La2Pt4Ge3As [P-4m2] by r2SCAN => volume per atom 20 Å³/atom
rubidium lead chloride (RbPbCl3) [R-3] by HSE06 => calculated bandgap energy 4.6 eV
HfPdGa2 intermetallic [Pnma] by r2SCAN => ρλ product along the least favorable axis 98.3 ×10⁻¹⁶ Ω m²
C16H18O2 [C2/c] by r2SCAN+rVV10 => convex hull distance ΔE_hull 160 meV per atom, cohesive energy of the solid 4.90 eV per atom, mass density 1.26 g/cm^3
bismuth gold sulfide (Bi3AuS5) [C2/m] by r2SCAN+rVV10 => bulk-to-shear modulus ratio 3.12, v_l 3.06 km s⁻¹, sound velocity v_T (shear mode) 1.45 km s⁻¹, v_m 1.63 km s⁻¹, characteristic Debye temperature Θ 166 K, κ_L,min 0.39 W/mK
La3MgGa2 intermetallic [P4/mmm] by r2SCAN => distance between the nearest lanthanum and gallium atoms 3.21 Å, distance between the nearest lanthanum and magnesium atoms 3.47 Å
cesium neodymium zinc selenide (CsNdZnSe3) [Cmcm] by r2SCAN+rVV10 => magnitude of the Zn quadrupole coupling constant 12.4 MHz, highest NQR transition frequency for Zn 3.70 MHz
barium indium bismuth oxide (Ba7InBi2O2) [I4/mmm] by r2SCAN+rVV10 => N(E_F) 0.12 per eV per atom